Relaxed structures from a DFT study of CH3OH adsorbed on Ir(111) precovered with 3.1 acac per nm²

They can include metastable forms and reference structures, such as a clean host or a free molecule. Learned potentials proposed many of the starting structures, and made any amorphous part.

A slab (C26H39Ir150O11), relaxed in rev-vdW-DF2 with the first 100 atoms held:
226
Lattice="13.643 0 0 -6.8215 11.8152 0 0 0 30" pbc="T T F"
Ir 1.364 0.788 6
Ir 4.093 0.788 6
Ir 6.821 0.788 6
Ir 9.55 0.788 6
Ir 12.279 0.788 6
Ir 0 3.151 6
Ir 2.729 3.151 6
Ir 5.457 3.151 6
Ir 8.186 3.151 6
Ir 10.914 3.151 6
Ir -1.364 5.514 6
Ir 1.364 5.514 6
Ir 4.093 5.514 6
Ir 6.822 5.514 6
Ir 9.55 5.514 6
Ir -2.729 7.877 6
Ir 0 7.877 6
Ir 2.729 7.877 6
Ir 5.457 7.877 6
Ir 8.186 7.877 6
Ir -4.093 10.24 6
Ir -1.364 10.24 6
Ir 1.364 10.24 6
Ir 4.093 10.24 6
Ir 6.822 10.24 6
Ir 0 0 8.228
Ir 2.729 0 8.228
Ir 5.457 0 8.228
Ir 8.186 0 8.228
Ir 10.914 0 8.228
Ir -1.364 2.363 8.228
Ir 1.364 2.363 8.228
Ir 4.093 2.363 8.228
Ir 6.822 2.363 8.228
Ir 9.55 2.363 8.228
Ir -2.729 4.726 8.228
Ir 0 4.726 8.228
Ir 2.729 4.726 8.228
Ir 5.457 4.726 8.228
Ir 8.186 4.726 8.228
Ir -4.093 7.089 8.228
Ir -1.364 7.089 8.228
Ir 1.364 7.089 8.228
Ir 4.093 7.089 8.228
Ir 6.821 7.089 8.228
Ir -5.457 9.452 8.228
Ir -2.729 9.452 8.228
Ir 0 9.452 8.228
Ir 2.729 9.452 8.228
Ir 5.457 9.452 8.228
Ir 0 1.575 10.456
Ir 2.729 1.575 10.456
Ir 5.457 1.575 10.456
Ir 8.186 1.575 10.456
Ir 10.914 1.575 10.456
Ir -1.364 3.938 10.456
Ir 1.364 3.938 10.456
Ir 4.093 3.938 10.456
Ir 6.822 3.938 10.456
Ir 9.55 3.938 10.456
Ir -2.729 6.301 10.456
Ir 0 6.301 10.456
Ir 2.729 6.301 10.456
Ir 5.457 6.301 10.456
Ir 8.186 6.301 10.456
Ir -4.093 8.665 10.456
Ir -1.364 8.665 10.456
Ir 1.364 8.665 10.456
Ir 4.093 8.665 10.456
Ir 6.821 8.665 10.456
Ir -5.457 11.027 10.456
Ir -2.729 11.027 10.456
Ir 0 11.027 10.456
Ir 2.729 11.027 10.456
Ir 5.457 11.027 10.456
Ir 1.364 0.788 12.684
Ir 4.093 0.788 12.684
Ir 6.821 0.788 12.684
Ir 9.55 0.788 12.684
Ir 12.279 0.788 12.684
Ir 0 3.151 12.684
Ir 2.729 3.151 12.684
Ir 5.457 3.151 12.684
Ir 8.186 3.151 12.684
Ir 10.914 3.151 12.684
Ir -1.364 5.514 12.684
Ir 1.364 5.514 12.684
Ir 4.093 5.514 12.684
Ir 6.822 5.514 12.684
Ir 9.55 5.514 12.684
Ir -2.729 7.877 12.684
Ir 0 7.877 12.684
Ir 2.729 7.877 12.684
Ir 5.457 7.877 12.684
Ir 8.186 7.877 12.684
Ir -4.093 10.24 12.684
Ir -1.364 10.24 12.684
Ir 1.364 10.24 12.684
Ir 4.093 10.24 12.684
Ir 6.822 10.24 12.684
Ir 5.461 0.019 14.894
Ir 8.197 0.011 14.902
Ir 10.904 0.007 14.924
Ir 1.344 2.355 14.884
Ir 4.097 2.371 14.906
Ir 6.818 2.374 14.928
Ir 9.552 2.358 14.907
Ir 12.275 2.356 14.904
Ir -2.719 4.744 14.914
Ir 0.01 4.739 14.894
Ir 2.73 4.726 14.914
Ir 5.454 4.724 14.906
Ir 8.178 4.726 14.892
Ir -4.085 7.104 14.907
Ir -1.363 7.089 14.93
Ir 1.361 7.087 14.898
Ir 4.064 7.085 14.933
Ir 6.817 7.124 14.915
Ir -2.733 9.443 14.903
Ir -0.015 9.445 14.898
Ir 5.429 9.44 14.941
Ir 2.723 9.466 14.92
Ir 8.173 9.463 14.945
Ir -4.113 11.808 14.885
Ir 6.808 11.81 14.899
Ir 2.728 1.575 17.033
Ir 8.176 6.284 17.047
Ir -0.019 11.016 17.037
Ir -2.708 11.056 17.039
Ir 5.465 1.544 17.126
Ir 8.196 1.581 17.136
Ir 10.943 1.605 17.096
Ir -1.326 3.929 17.072
Ir 1.345 3.884 17.058
Ir 6.863 3.955 17.112
Ir 9.561 3.974 17.055
Ir 2.742 6.211 17.116
Ir -2.699 6.268 17.141
Ir 5.479 6.318 17.054
Ir 4.053 8.629 17.136
Ir -4.088 8.652 17.136
Ir -1.353 8.665 17.1
Ir 1.347 8.682 17.091
Ir 6.809 8.658 17.148
Ir 2.727 11.04 17.113
Ir 5.449 11.025 17.09
Ir -5.388 11.053 17.096
Ir 0.012 1.533 17.234
Ir 4.106 3.911 17.154
Ir 0.052 6.301 17.202
C 0.137 0.461 19.148
O 2.192 6.017 19.118
C 0.987 6.72 19.137
C 1.328 8.235 19.125
C 5.785 11.25 19.137
O -5.499 11.553 19.083
O 10.786 1.814 19.235
O 5.254 1.569 19.273
C 8.39 1.556 19.294
C 4.271 3.765 19.288
O 6.646 4.205 19.288
O -3.037 6.33 19.287
C -3.945 8.565 19.293
O 3.735 8.603 19.256
O -1.558 8.909 19.253
O 6.648 8.973 19.264
O 2.44 11.122 19.279
C 5.46 4.623 19.524
C 9.654 2.253 19.605
H 0.525 8.786 19.631
C -2.717 9.333 19.566
H 4.902 11.675 19.636
C 8.425 0.15 19.717
H 7.54 2.087 19.731
H 3.383 4.217 19.738
H -4.81 9.071 19.729
C 4.522 2.421 19.834
C -3.85 7.172 19.754
C 2.62 8.491 19.82
C 6.194 9.999 19.826
H 6.059 6.628 20.046
H 0.969 2.194 20.115
H 4.289 6.323 20.117
H -0.075 5.17 20.203
H -0.913 6.742 20.163
H -2.008 11.243 20.215
C 0.156 1.472 20.283
H -0.796 2.018 20.33
C 5.281 5.896 20.299
C 0.066 6.261 20.254
H -3.793 11.038 20.307
H 10.44 4.091 20.377
C -2.821 10.545 20.44
H 8.157 6.056 20.521
C 9.635 3.376 20.597
H 8.661 3.879 20.594
H 0.248 10.567 20.634
C 8.935 6.735 20.909
C 0.716 11.536 20.854
H 2.937 1.68 21.026
H 6.764 0.468 21.058
H 2.283 5.266 21.087
C 3.952 2.088 21.181
H 0.492 6.532 21.239
H 0.329 0.959 21.25
C 2.63 8.526 21.323
C 6.161 9.964 21.329
H 5.345 5.645 21.377
H 8.45 7.582 21.409
H -2.731 10.214 21.495
H 9.804 2.948 21.604
H 9.543 6.163 21.625
H 4.551 1.316 21.68
H 2.803 7.499 21.695
H 1.667 8.865 21.723
H 6.084 8.931 21.696
H 3.443 9.164 21.691
H 7.11 10.399 21.693
H 5.344 10.581 21.726
H 3.856 2.99 21.8
H 1.343 11.415 21.756
O 2.602 5.074 21.996
H 1.177 3.536 22.2
C 1.574 4.417 22.733
H 0.732 5.091 22.966
H 2.023 4.082 23.679

A slab (C26H39Ir150O11), relaxed in rev-vdW-DF2 with the first 100 atoms held:
226
Lattice="13.643 0 0 -6.8215 11.8152 0 0 0 30" pbc="T T F"
Ir 1.364 0.788 6
Ir 4.093 0.788 6
Ir 6.821 0.788 6
Ir 9.55 0.788 6
Ir 12.279 0.788 6
Ir 0 3.151 6
Ir 2.729 3.151 6
Ir 5.457 3.151 6
Ir 8.186 3.151 6
Ir 10.914 3.151 6
Ir -1.364 5.514 6
Ir 1.364 5.514 6
Ir 4.093 5.514 6
Ir 6.822 5.514 6
Ir 9.55 5.514 6
Ir -2.729 7.877 6
Ir 0 7.877 6
Ir 2.729 7.877 6
Ir 5.457 7.877 6
Ir 8.186 7.877 6
Ir -4.093 10.24 6
Ir -1.364 10.24 6
Ir 1.364 10.24 6
Ir 4.093 10.24 6
Ir 6.822 10.24 6
Ir 0 0 8.228
Ir 2.729 0 8.228
Ir 5.457 0 8.228
Ir 8.186 0 8.228
Ir 10.914 0 8.228
Ir -1.364 2.363 8.228
Ir 1.364 2.363 8.228
Ir 4.093 2.363 8.228
Ir 6.822 2.363 8.228
Ir 9.55 2.363 8.228
Ir -2.729 4.726 8.228
Ir 0 4.726 8.228
Ir 2.729 4.726 8.228
Ir 5.457 4.726 8.228
Ir 8.186 4.726 8.228
Ir -4.093 7.089 8.228
Ir -1.364 7.089 8.228
Ir 1.364 7.089 8.228
Ir 4.093 7.089 8.228
Ir 6.821 7.089 8.228
Ir -5.457 9.452 8.228
Ir -2.729 9.452 8.228
Ir 0 9.452 8.228
Ir 2.729 9.452 8.228
Ir 5.457 9.452 8.228
Ir 0 1.575 10.456
Ir 2.729 1.575 10.456
Ir 5.457 1.575 10.456
Ir 8.186 1.575 10.456
Ir 10.914 1.575 10.456
Ir -1.364 3.938 10.456
Ir 1.364 3.938 10.456
Ir 4.093 3.938 10.456
Ir 6.822 3.938 10.456
Ir 9.55 3.938 10.456
Ir -2.729 6.301 10.456
Ir 0 6.301 10.456
Ir 2.729 6.301 10.456
Ir 5.457 6.301 10.456
Ir 8.186 6.301 10.456
Ir -4.093 8.665 10.456
Ir -1.364 8.665 10.456
Ir 1.364 8.665 10.456
Ir 4.093 8.665 10.456
Ir 6.821 8.665 10.456
Ir -5.457 11.027 10.456
Ir -2.729 11.027 10.456
Ir 0 11.027 10.456
Ir 2.729 11.027 10.456
Ir 5.457 11.027 10.456
Ir 1.364 0.788 12.684
Ir 4.093 0.788 12.684
Ir 6.821 0.788 12.684
Ir 9.55 0.788 12.684
Ir 12.279 0.788 12.684
Ir 0 3.151 12.684
Ir 2.729 3.151 12.684
Ir 5.457 3.151 12.684
Ir 8.186 3.151 12.684
Ir 10.914 3.151 12.684
Ir -1.364 5.514 12.684
Ir 1.364 5.514 12.684
Ir 4.093 5.514 12.684
Ir 6.822 5.514 12.684
Ir 9.55 5.514 12.684
Ir -2.729 7.877 12.684
Ir 0 7.877 12.684
Ir 2.729 7.877 12.684
Ir 5.457 7.877 12.684
Ir 8.186 7.877 12.684
Ir -4.093 10.24 12.684
Ir -1.364 10.24 12.684
Ir 1.364 10.24 12.684
Ir 4.093 10.24 12.684
Ir 6.822 10.24 12.684
Ir 5.459 0.019 14.896
Ir 8.196 0.011 14.902
Ir 10.904 0.008 14.928
Ir 1.343 2.354 14.882
Ir 4.095 2.373 14.904
Ir 6.815 2.374 14.927
Ir 9.552 2.358 14.908
Ir 12.273 2.354 14.907
Ir -2.72 4.744 14.917
Ir 0.008 4.74 14.895
Ir 2.728 4.728 14.909
Ir 5.453 4.724 14.904
Ir 8.178 4.725 14.894
Ir -4.083 7.102 14.909
Ir -1.361 7.088 14.933
Ir 1.36 7.089 14.897
Ir 4.068 7.088 14.926
Ir 6.819 7.122 14.913
Ir -2.732 9.442 14.903
Ir -0.014 9.445 14.899
Ir 5.432 9.439 14.939
Ir 2.723 9.467 14.923
Ir 8.176 9.462 14.946
Ir -4.113 11.807 14.885
Ir 6.809 11.809 14.899
Ir 2.725 1.574 17.031
Ir 8.179 6.282 17.048
Ir -0.021 11.017 17.038
Ir -2.71 11.054 17.042
Ir 5.457 1.546 17.131
Ir 8.188 1.581 17.131
Ir 10.946 1.604 17.105
Ir -1.326 3.928 17.074
Ir 1.344 3.884 17.055
Ir 4.099 3.914 17.149
Ir 6.854 3.955 17.109
Ir 9.562 3.97 17.062
Ir 2.745 6.218 17.091
Ir -2.697 6.267 17.145
Ir 5.48 6.318 17.052
Ir -4.085 8.647 17.142
Ir 4.057 8.632 17.132
Ir -1.349 8.665 17.1
Ir 1.347 8.682 17.099
Ir 6.814 8.654 17.145
Ir 2.723 11.042 17.116
Ir 5.451 11.02 17.089
Ir -5.387 11.052 17.097
Ir 0.01 1.53 17.233
Ir 0.056 6.298 17.214
C 0.133 0.456 19.146
O 2.259 6.04 19.064
C 1.041 6.702 19.143
C 1.341 8.23 19.136
C 5.796 11.231 19.134
O -5.497 11.558 19.088
O 3.747 8.605 19.248
O -1.544 8.922 19.249
C 8.341 1.541 19.289
O 5.21 1.595 19.29
O 10.738 1.768 19.28
C 4.229 3.792 19.297
O 6.61 4.2 19.269
O -2.994 6.329 19.291
C -3.927 8.553 19.281
O 6.661 8.956 19.258
O 2.41 11.119 19.276
C 9.589 2.281 19.53
C 5.432 4.628 19.521
C -2.706 9.344 19.557
H 4.897 11.633 19.62
C 8.397 0.141 19.724
H 7.484 2.072 19.712
H 3.343 4.269 19.733
H 0.529 8.76 19.652
H -4.794 9.039 19.739
C 4.447 2.44 19.826
C -3.753 7.186 19.805
C 2.634 8.507 19.819
C 6.211 9.979 19.826
H 6.031 6.637 20.039
H 0.952 2.203 20.108
H -0.009 5.103 20.137
H 8.638 4.097 20.189
H 10.443 4.114 20.244
H 4.272 6.298 20.215
H -2.022 11.26 20.211
C 0.14 1.48 20.27
H -0.809 2.032 20.296
C 5.282 5.887 20.328
C 0.2 6.172 20.292
H -3.803 11.021 20.324
C 9.54 3.507 20.39
H -0.752 6.713 20.36
C -2.82 10.546 20.441
H 8.155 6.534 20.834
H 0.385 10.505 20.788
H 2.884 1.499 20.909
C 0.715 11.547 20.884
H 6.669 0.395 20.974
H 10.932 0.889 21.147
C 3.802 2.068 21.131
C 9.186 6.839 21.087
H 0.302 0.979 21.246
H 0.754 6.285 21.244
C 2.661 8.627 21.321
C 6.165 9.941 21.326
H 9.49 3.165 21.444
H 5.438 5.617 21.393
H -2.708 10.21 21.492
H 9.681 6.002 21.592
H 2.973 9.649 21.59
H 4.463 1.414 21.716
H 3.523 2.955 21.715
H 3.408 7.929 21.73
H 6.219 8.907 21.692
H 5.267 10.449 21.706
H 7.042 10.498 21.703
H 9.117 7.711 21.752
H 1.68 8.421 21.766
H 1.331 11.645 21.797
O 10.622 0.584 22.025
H 11.329 2.378 22.87
C 11.344 1.287 23.034
H 12.397 0.959 23.093
H 10.855 1.068 23.992

A slab (C26H39Ir150O11), relaxed in rev-vdW-DF2 with the first 100 atoms held:
226
Lattice="13.643 0 0 -6.8215 11.8152 0 0 0 30" pbc="T T F"
Ir 1.364 0.788 6
Ir 4.093 0.788 6
Ir 6.821 0.788 6
Ir 9.55 0.788 6
Ir 12.279 0.788 6
Ir 0 3.151 6
Ir 2.729 3.151 6
Ir 5.457 3.151 6
Ir 8.186 3.151 6
Ir 10.914 3.151 6
Ir -1.364 5.514 6
Ir 1.364 5.514 6
Ir 4.093 5.514 6
Ir 6.822 5.514 6
Ir 9.55 5.514 6
Ir -2.729 7.877 6
Ir 0 7.877 6
Ir 2.729 7.877 6
Ir 5.457 7.877 6
Ir 8.186 7.877 6
Ir -4.093 10.24 6
Ir -1.364 10.24 6
Ir 1.364 10.24 6
Ir 4.093 10.24 6
Ir 6.822 10.24 6
Ir 0 0 8.228
Ir 2.729 0 8.228
Ir 5.457 0 8.228
Ir 8.186 0 8.228
Ir 10.914 0 8.228
Ir -1.364 2.363 8.228
Ir 1.364 2.363 8.228
Ir 4.093 2.363 8.228
Ir 6.822 2.363 8.228
Ir 9.55 2.363 8.228
Ir -2.729 4.726 8.228
Ir 0 4.726 8.228
Ir 2.729 4.726 8.228
Ir 5.457 4.726 8.228
Ir 8.186 4.726 8.228
Ir -4.093 7.089 8.228
Ir -1.364 7.089 8.228
Ir 1.364 7.089 8.228
Ir 4.093 7.089 8.228
Ir 6.821 7.089 8.228
Ir -5.457 9.452 8.228
Ir -2.729 9.452 8.228
Ir 0 9.452 8.228
Ir 2.729 9.452 8.228
Ir 5.457 9.452 8.228
Ir 0 1.575 10.456
Ir 2.729 1.575 10.456
Ir 5.457 1.575 10.456
Ir 8.186 1.575 10.456
Ir 10.914 1.575 10.456
Ir -1.364 3.938 10.456
Ir 1.364 3.938 10.456
Ir 4.093 3.938 10.456
Ir 6.822 3.938 10.456
Ir 9.55 3.938 10.456
Ir -2.729 6.301 10.456
Ir 0 6.301 10.456
Ir 2.729 6.301 10.456
Ir 5.457 6.301 10.456
Ir 8.186 6.301 10.456
Ir -4.093 8.665 10.456
Ir -1.364 8.665 10.456
Ir 1.364 8.665 10.456
Ir 4.093 8.665 10.456
Ir 6.821 8.665 10.456
Ir -5.457 11.027 10.456
Ir -2.729 11.027 10.456
Ir 0 11.027 10.456
Ir 2.729 11.027 10.456
Ir 5.457 11.027 10.456
Ir 1.364 0.788 12.684
Ir 4.093 0.788 12.684
Ir 6.821 0.788 12.684
Ir 9.55 0.788 12.684
Ir 12.279 0.788 12.684
Ir 0 3.151 12.684
Ir 2.729 3.151 12.684
Ir 5.457 3.151 12.684
Ir 8.186 3.151 12.684
Ir 10.914 3.151 12.684
Ir -1.364 5.514 12.684
Ir 1.364 5.514 12.684
Ir 4.093 5.514 12.684
Ir 6.822 5.514 12.684
Ir 9.55 5.514 12.684
Ir -2.729 7.877 12.684
Ir 0 7.877 12.684
Ir 2.729 7.877 12.684
Ir 5.457 7.877 12.684
Ir 8.186 7.877 12.684
Ir -4.093 10.24 12.684
Ir -1.364 10.24 12.684
Ir 1.364 10.24 12.684
Ir 4.093 10.24 12.684
Ir 6.822 10.24 12.684
Ir 0.007 0.005 14.89
Ir 2.732 0.006 14.922
Ir 5.448 0.004 14.91
Ir 8.171 0.003 14.89
Ir 10.912 0.007 14.895
Ir 1.357 2.359 14.934
Ir 4.071 2.375 14.928
Ir 6.819 2.402 14.915
Ir 9.551 2.38 14.896
Ir 12.272 2.355 14.909
Ir 0.022 4.717 14.904
Ir 2.722 4.732 14.931
Ir 5.446 4.724 14.931
Ir 10.916 4.718 14.898
Ir -1.354 7.11 14.899
Ir 1.372 7.094 14.904
Ir 4.086 7.092 14.924
Ir 6.817 7.084 14.895
Ir 9.539 7.083 14.891
Ir 2.724 9.439 14.902
Ir 5.451 9.431 14.888
Ir 8.172 9.442 14.874
Ir -2.722 9.465 14.908
Ir -0.003 9.464 14.925
Ir 8.191 4.736 14.955
Ir 8.166 1.566 17.05
Ir -1.335 3.959 17.047
Ir -2.694 6.309 17.039
Ir -4.094 8.676 17.032
Ir 5.472 10.99 17.038
Ir 2.729 11.059 17.039
Ir -0.038 1.546 17.102
Ir 2.72 1.541 17.122
Ir 10.906 1.539 17.105
Ir 5.471 1.599 17.058
Ir 4.085 3.922 17.129
Ir 6.83 3.938 17.142
Ir -0.018 6.276 17.06
Ir 2.722 6.319 17.099
Ir 5.469 6.308 17.089
Ir 8.271 6.332 17.099
Ir -1.358 8.642 17.123
Ir 1.37 8.678 17.136
Ir 4.111 8.688 17.097
Ir -5.473 10.981 17.058
Ir 0.028 11.052 17.113
Ir 1.351 3.929 17.239
Ir 9.608 3.925 17.185
Ir 6.841 8.633 17.221
Ir -2.729 11.021 17.164
C 5.841 6.542 19.128
O 8.185 6.889 19.081
C 6.982 7.597 19.139
O 2.454 1.447 19.227
O 3.991 4.178 19.241
O 2.44 6.499 19.238
O 3.987 8.943 19.236
O 10.505 1.446 19.277
O -0.329 1.53 19.328
O 6.746 4.277 19.253
O -1.607 8.679 19.27
C 1.59 8.75 19.285
C -2.583 10.874 19.328
O -0.201 11.274 19.301
C 1.629 3.715 19.357
C 9.741 3.706 19.372
H 5.435 11.539 19.43
H -1.017 2.245 19.55
H 4.948 6.93 19.644
C 1.545 7.322 19.627
C -1.373 11.681 19.593
C 9.636 2.28 19.677
H 8.878 4.276 19.727
H 0.748 9.293 19.722
C 2.875 9.336 19.696
C 6.329 5.315 19.819
H -1.991 6.34 19.824
C -2.409 9.496 19.796
H -3.463 11.342 19.778
C 1.833 2.318 19.884
H 0.782 4.152 19.904
C 2.92 4.278 19.888
C 10.988 4.309 19.884
C 13.022 0.295 19.991
H 5.886 1.941 19.986
O -1.576 3.694 20.05
H -6.518 11.519 20.005
H 7.771 9.343 20.121
H 9.909 6.17 20.174
H 8.157 0.877 20.348
C 6.978 8.6 20.282
H 6.009 9.112 20.332
C 5.332 1.108 20.442
C -2.744 5.734 20.351
H 3.313 11.271 20.464
H 4.289 1.398 20.587
H 0.271 5.845 20.58
H -0.323 7.533 20.646
C 8.63 1.811 20.684
C 0.566 6.896 20.682
H -3.937 8.343 20.714
C 2.926 10.309 20.839
H 7.867 2.576 20.861
H 12.661 0.502 21.012
C -3.139 9.037 21.027
H 7.169 8.088 21.247
C 1.562 2.002 21.334
C 3.061 4.737 21.321
C 6.46 5.325 21.322
H 3.514 5.737 21.333
H 1.94 10.469 21.292
H 5.792 0.887 21.424
H -2.496 5.757 21.428
H 1.415 0.923 21.464
H 9.162 1.61 21.633
H 7.497 5.622 21.558
H -3.588 9.872 21.579
H 3.637 9.937 21.596
H 0.685 2.55 21.704
H 6.29 4.32 21.733
H 1.047 7.035 21.67
H -2.454 8.475 21.68
H 2.098 4.771 21.842
H 5.785 6.05 21.792
H 2.43 2.287 21.948
H 3.74 4.059 21.86

A slab (C26H39Ir150O11), relaxed in rev-vdW-DF2 with the first 100 atoms held:
226
Lattice="13.643 0 0 -6.8215 11.8152 0 0 0 30" pbc="T T F"
Ir 1.364 0.788 6
Ir 4.093 0.788 6
Ir 6.821 0.788 6
Ir 9.55 0.788 6
Ir 12.279 0.788 6
Ir 0 3.151 6
Ir 2.729 3.151 6
Ir 5.457 3.151 6
Ir 8.186 3.151 6
Ir 10.914 3.151 6
Ir -1.364 5.514 6
Ir 1.364 5.514 6
Ir 4.093 5.514 6
Ir 6.822 5.514 6
Ir 9.55 5.514 6
Ir -2.729 7.877 6
Ir 0 7.877 6
Ir 2.729 7.877 6
Ir 5.457 7.877 6
Ir 8.186 7.877 6
Ir -4.093 10.24 6
Ir -1.364 10.24 6
Ir 1.364 10.24 6
Ir 4.093 10.24 6
Ir 6.822 10.24 6
Ir 0 0 8.228
Ir 2.729 0 8.228
Ir 5.457 0 8.228
Ir 8.186 0 8.228
Ir 10.914 0 8.228
Ir -1.364 2.363 8.228
Ir 1.364 2.363 8.228
Ir 4.093 2.363 8.228
Ir 6.822 2.363 8.228
Ir 9.55 2.363 8.228
Ir -2.729 4.726 8.228
Ir 0 4.726 8.228
Ir 2.729 4.726 8.228
Ir 5.457 4.726 8.228
Ir 8.186 4.726 8.228
Ir -4.093 7.089 8.228
Ir -1.364 7.089 8.228
Ir 1.364 7.089 8.228
Ir 4.093 7.089 8.228
Ir 6.821 7.089 8.228
Ir -5.457 9.452 8.228
Ir -2.729 9.452 8.228
Ir 0 9.452 8.228
Ir 2.729 9.452 8.228
Ir 5.457 9.452 8.228
Ir 0 1.575 10.456
Ir 2.729 1.575 10.456
Ir 5.457 1.575 10.456
Ir 8.186 1.575 10.456
Ir 10.914 1.575 10.456
Ir -1.364 3.938 10.456
Ir 1.364 3.938 10.456
Ir 4.093 3.938 10.456
Ir 6.822 3.938 10.456
Ir 9.55 3.938 10.456
Ir -2.729 6.301 10.456
Ir 0 6.301 10.456
Ir 2.729 6.301 10.456
Ir 5.457 6.301 10.456
Ir 8.186 6.301 10.456
Ir -4.093 8.665 10.456
Ir -1.364 8.665 10.456
Ir 1.364 8.665 10.456
Ir 4.093 8.665 10.456
Ir 6.821 8.665 10.456
Ir -5.457 11.027 10.456
Ir -2.729 11.027 10.456
Ir 0 11.027 10.456
Ir 2.729 11.027 10.456
Ir 5.457 11.027 10.456
Ir 1.364 0.788 12.684
Ir 4.093 0.788 12.684
Ir 6.821 0.788 12.684
Ir 9.55 0.788 12.684
Ir 12.279 0.788 12.684
Ir 0 3.151 12.684
Ir 2.729 3.151 12.684
Ir 5.457 3.151 12.684
Ir 8.186 3.151 12.684
Ir 10.914 3.151 12.684
Ir -1.364 5.514 12.684
Ir 1.364 5.514 12.684
Ir 4.093 5.514 12.684
Ir 6.822 5.514 12.684
Ir 9.55 5.514 12.684
Ir -2.729 7.877 12.684
Ir 0 7.877 12.684
Ir 2.729 7.877 12.684
Ir 5.457 7.877 12.684
Ir 8.186 7.877 12.684
Ir -4.093 10.24 12.684
Ir -1.364 10.24 12.684
Ir 1.364 10.24 12.684
Ir 4.093 10.24 12.684
Ir 6.822 10.24 12.684
Ir 5.46 0.018 14.894
Ir 8.197 0.011 14.901
Ir 10.904 0.007 14.925
Ir 1.344 2.355 14.884
Ir 4.096 2.371 14.905
Ir 6.817 2.374 14.927
Ir 9.552 2.358 14.907
Ir 12.275 2.356 14.904
Ir -2.719 4.745 14.915
Ir 0.01 4.74 14.894
Ir 2.729 4.726 14.915
Ir 5.453 4.724 14.906
Ir 8.177 4.725 14.891
Ir -4.085 7.104 14.907
Ir -1.364 7.089 14.932
Ir 1.36 7.087 14.898
Ir 4.065 7.085 14.933
Ir 6.817 7.123 14.915
Ir -2.733 9.443 14.902
Ir -0.015 9.445 14.898
Ir 5.43 9.44 14.941
Ir 2.723 9.466 14.921
Ir 8.174 9.463 14.945
Ir -4.113 11.808 14.885
Ir 6.808 11.809 14.899
Ir 2.728 1.574 17.033
Ir 8.177 6.284 17.046
Ir -0.019 11.017 17.036
Ir -2.709 11.054 17.04
Ir 5.464 1.543 17.126
Ir 8.195 1.58 17.135
Ir 10.944 1.604 17.096
Ir -1.326 3.93 17.072
Ir 1.344 3.884 17.058
Ir 6.862 3.954 17.11
Ir 9.561 3.973 17.055
Ir 2.742 6.211 17.117
Ir -2.702 6.268 17.144
Ir 5.479 6.317 17.054
Ir 4.054 8.629 17.136
Ir -4.087 8.65 17.139
Ir -1.352 8.666 17.099
Ir 1.347 8.682 17.091
Ir 6.81 8.657 17.147
Ir 2.726 11.04 17.114
Ir 5.449 11.024 17.091
Ir -5.389 11.053 17.096
Ir 0.012 1.532 17.234
Ir 4.105 3.911 17.154
Ir 0.053 6.3 17.204
C 0.135 0.46 19.148
O 2.194 6.019 19.12
C 0.988 6.722 19.138
C 1.329 8.237 19.125
C 5.784 11.247 19.137
O -5.501 11.553 19.083
O 10.781 1.808 19.238
O 5.252 1.57 19.274
C 8.386 1.555 19.294
C 4.272 3.768 19.288
O 6.647 4.197 19.281
O -3.034 6.325 19.287
C -3.944 8.559 19.284
O 3.735 8.603 19.256
O -1.56 8.922 19.251
O 6.65 8.971 19.263
O 2.438 11.123 19.281
C 5.465 4.622 19.52
C 9.647 2.264 19.585
H 0.525 8.788 19.631
C -2.722 9.344 19.557
H 4.901 11.671 19.637
C 8.425 0.151 19.72
H 7.536 2.087 19.729
H 3.386 4.222 19.738
H -4.811 9.054 19.732
C 4.521 2.423 19.834
C -3.804 7.183 19.789
C 2.621 8.493 19.821
C 6.197 9.996 19.826
H 6.081 6.619 20.045
H 0.965 2.194 20.114
H 4.309 6.334 20.112
H -0.08 5.176 20.203
H -0.907 6.755 20.171
H -2.02 11.253 20.215
C 0.153 1.471 20.283
H -0.8 2.015 20.33
C 5.295 5.894 20.297
C 0.069 6.266 20.257
H -3.806 11.046 20.299
H 8.676 3.979 20.432
H 10.477 4.079 20.362
C -2.833 10.553 20.434
C 9.616 3.422 20.535
H 0.233 10.576 20.627
H 8.146 6.307 20.719
C 0.717 11.536 20.858
H 2.932 1.689 21.026
C 9.083 6.802 21.031
H 6.777 0.475 21.078
H 2.298 5.277 21.084
C 3.95 2.091 21.18
H 0.5 6.531 21.241
H 0.327 0.958 21.25
C 2.631 8.53 21.324
C 6.17 9.961 21.329
H 5.353 5.641 21.374
H -2.747 10.22 21.488
H 9.667 3.022 21.568
H 9.661 6.082 21.624
H 8.82 7.68 21.634
H 4.544 1.315 21.678
H 2.813 7.505 21.696
H 1.665 8.861 21.723
H 6.106 8.928 21.696
H 3.439 9.176 21.69
H 7.115 10.407 21.69
H 5.348 10.57 21.729
H 3.86 2.992 21.801
H 1.347 11.392 21.754
O 2.613 5.083 21.994
H 1.188 3.543 22.18
C 1.585 4.418 22.723
H 0.742 5.09 22.962
H 2.032 4.074 23.666
